compound	case	functional	remark	Bader charge of the attacked S [e]	Bader charge of the leaving S [e]	Bader charge of the molecule's O [e]	Bader charge of the transferred H [e]
amorphous phase of GeS2	reaction S-S + H2O → S-OH + H-S of one molecule with one S-S bond, at one 2.05 Å bond picked for a low product, with the attacked S bonded to 2 S, and the leaving S to 1 S and 1 Ge at an angle of 98° to the bond, in the product	r2SCAN+rVV10	a learned potential made the glass	0.57	-0.29	-1.15	-0.02